Simulation summary

SnPd₆La₂B (R3̄m) by r²SCAN → average La Bader charge 1.62 e, average Pd Bader charge -0.57 e, average Sn Bader charge -0.01 e, average B Bader charge 0.19 e